First-principles data

According to DD-RSH-CAM, the Ptᵢ defect in rhombohedral zinc indium gallium oxide (ZnInGaO₄) [#160] has a (4+/2+) level relative to the valence band maximum of 1.88 eV and a (4+/2+) level's depth below the conduction band minimum of 2.59 eV. At the r²SCAN+U level, the V_Sr× defect in rhombohedral strontium nickel oxide (Sr₆Ni₅O₁₅) [#155] (9e site (0.66, 0, 0.5), under Sr-rich conditions) shows a total moment difference (final − initial) of -2 Bohr magnetons. At the HSE06 hybrid DFT level, the V_Zr-F_O associate in monoclinic ZrO₂ (remark: the host may rearrange around F_O–v_Zr(+1); F_O–v_Zr can rearrange into a lower defect) shows a net spin magnetic moment m_s at defect charge +1 of 0 Bohr magnetons. At the r²SCAN+rVV10 level, the (0001) surface of NaHoSe2 [R-3m] (ending in half a plane of Na over Se, from the bulk band edges) (remark: 4f levels left out) shows an electron affinity (EA) of 1.07 eV. According to r²SCAN with HSE06 band edges, the Hᵢ defect in cubic cadmium zinc selenide (CdZn₃Se₄) [#215] (optimal growth conditions for forming the defect) has a formation energy ΔE_f with the Fermi level at the center of the bandgap of 1.77 eV. According to HSE06 hybrid DFT, a (010)-oriented orthorhombic Y₂Mo₃O₁₂ surface [#60] (terminated by 2 O, with 2 O, Mo and 2 Mo beneath, from the bulk band edges) has an electron affinity (EA) of 5.10 eV. At the r2SCAN meta-GGA level, the (211) surface of orthorhombic samarium chromium boride (SmCrB₄) [#55] (terminated by 2 B, with SmCrB₂ beneath) shows a directionally averaged tensile surface stress of 1.6 N/m. According to r²SCAN+rVV10 with HSE06 band edges, the Al_Zn defect in orthorhombic zinc beryllium telluride (ZnBeTe₂) [#31] has a (+/-) level relative to the valence band maximum of 1.96 eV and a (+/-) level's depth below the conduction band minimum of 0.61 eV. At the r2SCAN meta-GGA level, a (101)-oriented tetragonal SrAgSeF surface [#129] (Se-terminated, with AgF beneath) shows a surface energy σ of 0.68 J/m². At the HSE06 hybrid DFT level, the Ti_In-C_O associate in cubic In₂O₃ (remark: C_O–Ti_In(+7) has rearranged away from the named sites; the host may rearrange around C_O–Ti_In(+7); C_O–Ti_In(+7) may not be converged; the host may rearrange around C_O–Ti_In(+5); C_O–Ti_In(+5) may not be converged) shows a (7+/5+) level relative to the valence band maximum of 1.15 eV and a (7+/5+) level's depth below the conduction band minimum of 1.45 eV. At the r²SCAN+rVV10 level, the (112) surface of BaTe2 [I4/mcm] (ending in half a plane of Ba2Te2 over Te) shows an out-of-plane displacement of outer tellurium atoms (positive away from the slab centre) of 0.02 angstrom and an out-of-plane displacement of outer barium atoms (positive away from the slab centre) of -0.33 angstrom. At the r²SCAN+rVV10 with HSE06 band edges level, the Al_Zn defect in monoclinic Cu₂ZnGeTe₃S [#8] (optimal growth conditions for forming the defect) shows an E_form at the VBM (q = +1) of 0.58 eV and an E_form at the VBM (q = 0) of 1.05 eV. At the r²SCAN+U level, the (001) surface of orthorhombic Na₂UO₂(BO₃) [#63] (terminated by a half layer of Na, with O beneath) shows an E − E_VBM of occupied surface states of 0.14 eV and a directionally averaged tensile surface stress of 0.7 N/m. At the r2SCAN meta-GGA level, the (100) surface of B2 ScRh [Pm-3m] (ending in half a plane of Sc over Rh) shows an out-of-plane displacement of outer scandium atoms (positive away from the slab centre) of -0.21 angstrom. According to r2SCAN meta-GGA, a (110)-oriented B2 HoAu surface (HoAu-terminated, with HoAu beneath) has a directionally averaged tensile surface stress of 1.8 N/m. According to r²SCAN with HSE06 band edges, the V_Ga defect in tetragonal MgGa₂SiN₄ [#121] (optimal growth conditions for forming the defect) has an E_form at the VBM (q = +3) of 5.09 eV, an E_form at the VBM (q = -2) of 11.13 eV and an E_form at the VBM (q = -3) of 14.05 eV.